First-principles data

[r²SCAN] amorphous In-Ga-Zn oxide (In:Ga:Zn = 1:1:4), In atom (bonded to 5 O; 2.83 Å from the defect) at interstitial H (charge -1; as H on metal; nearest metals Zn at 1.7 Å, Zn at 1.7 Å, In at 2.8 Å, Ga at 3.0 Å and Zn at 3.4 Å) (remark: not checked against measurements; a learned potential made the glass; usually not the lowest form at this charge; without the cell's charged background, about 0.2 eV higher per unit of positive charge; with the core hole its sign may differ): initial-state In 1s core-level binding energy shift relative to the In average in the defect-free film = -0.06 eV, initial-state In 1s core-level binding energy shift relative to the same atom in the defect-free structure = -0.06 eV
[ωB97M-V//ωB97X-D3(BJ)] gaseous MoO2(NMe2)2, name: bis(dimethylamido)dioxomolybdenum: Mo 4d character of the excess-electron orbital in the relaxed anion = 61 %, O 2p character of the excess-electron orbital in the relaxed anion = 18 %, N 2p character of the excess-electron orbital in the relaxed anion = 10 %, root-mean-square (RMS) radius of the orbital occupied by the extra electron in the geometry-optimized anion = 1.7 Å
[r²SCAN] InP [F-43m], under [210] uniaxial tensile stress: min. phonon freq. (22.5% tensile strain, small-supercell q-points, excl. Γ acoustic modes, imaginary if < 0) = 1.47 THz
[r²SCAN] Si2W [I4/mmm], C11b phase, sheared on the (110) plane in the [1-11] direction at a fixed hydrostatic pressure of −2 GPa, remaining stresses relaxed, stress and strain measured from the hydrostatically loaded crystal: W-Si bond length (most elongated bond of this type) under a shear strain of 17.5% = 2.835 Å, W-Si bond length (most elongated bond of this type) under a shear strain of 21% = 2.899 Å, W-Si bond length (most elongated bond of this type) under a shear strain of 24.5% = 2.969 Å, W-Si bond length (most elongated bond of this type) under a shear strain of 28% = 3.047 Å